1. Sc₃Cu₃SiGe₂(101̄0) surface (space group #189), 22.2 Å film: r²SCAN γ_surf 1.8 J m⁻²
2. Zr₂SbP (space group #194), hafnium-on-zirconium substitution, 1 in 16: PET-OMat-S (machine-learned potential) ΔE_sub 0.3 eV
3. BaRu₂O₈ (space group #2), nitrogen-on-oxygen substitution (site 3 of 3), 1 in 24: PBEsol (remark: doubtful: it relaxed to a cell whose proportions differ from the given one's by over 8%) average DOS within approximately ±0.4 eV of the Fermi level 0.547 states/eV per atom, spin polarization near EF 38.31 %, total spin magnetic moment of the cell 4.96 μB, maximum site-projected spin moment 0.416 μB
4. Pt₅S₂Se₃Te₅ (space group #156), neutral tellurium vacancy defect (site 1 of 5), 60-atom cell, from the pure elements: r2SCAN+D3(BJ) formation energy 2.2 eV
5. Sr₅S₄Se(100) surface (space group #12), 12.3 Å film: PBEsol conduction band minimum below the vacuum level 2.5 eV
6. RbNa₂SbO₄(100) surface (space group #121), 5.9 Å film: r²SCAN γ_surf 0.5 J m⁻²
7. TlSbF₆(100) surface (space group #12), 7.6 Å film: HSE06 ionization potential (IP) 9.5 eV
8. CsBF₄(001) surface (space group #62), 11.5 Å film: PBEsol conduction band minimum below the vacuum level 1.0 eV
9. NiBi₂(110) surface (space group #205), 6.9 Å film: vdW-DF3-opt1 calculated bandgap 0.0 eV
10. InAl₅Sb₆ (space group #156), neutral antimony vacancy defect (site 4 of 6), 48-atom cell, from the pure elements: r²SCAN formation energy 3.8 eV
11. dhcp FeH (space group P63/mmc), (11-20) surface, 3.9 Å film: PBEsol average DOS within approximately ±0.2 eV of the Fermi level 0.615 states/eV per atom, spin polarization near EF -53.79 %, maximum site-projected spin moment 2.409 μB
12. MgCd₂S₃, (101̄0) slab, about 10 Å thick ({211} on the underlying cubic axes): r²SCAN ionization potential (IP) 5.2 eV
13. HfTiInAl (space group #99), niobium-on-hafnium substitution, 1 in 8: r2SCAN+D3(BJ)-ATM ΔE_sub 0.1 eV
14. ScInZnSe₃ (space group #63): HSE06 calculated maximum bandgap in the neighbourhood of the Fermi energy 1.814 eV, calculated energy gap between occupied and unoccupied states 1.814 eV
15. SrCuGe (space group #109): r2SCAN+D3(BJ) atomic volume 22 Å³/atom
16. Y₈CuSe₇ (space group #139): r²SCAN length of lattice vector a 8.168 Å, c-axis lattice parameter 11.54 Å